Ge₃AsP₂ in C2/m, monoclinic, mobile holes (h⁺)
functional: r2SCAN with spin–orbit coupling
remark: The undoped crystal's own electrons and holes change the coefficient by 10 μV/K or more up to 10¹⁹ per cm³ at 900 K, and the second set's often at heavier doping and lower temperature too. Those values hang on the gap, and on giving electrons and holes the same relaxation time. r2SCAN usually makes a gap too narrow. HSE06 gives these bands a gap of 1.07 eV
Seebeck coefficient at 300 K (doping 1e+18 per cm³): 452 μV/K
Seebeck coefficient at 300 K (doping 1e+19 per cm³): 258 μV/K
Seebeck coefficient at 300 K (doping 1e+20 per cm³): 98 μV/K
Seebeck coefficient at 300 K (doping 1e+21 per cm³): 15 μV/K

PbZrO3 in R-3, holes
functional: r2SCAN with spin–orbit coupling
highest power factor over relaxation time (300 K): 6.3 ×10¹⁰ W/(m K² s)
highest power factor over relaxation time (600 K): 16 ×10¹⁰ W/(m K² s)
highest power factor over relaxation time (900 K): 24 ×10¹⁰ W/(m K² s)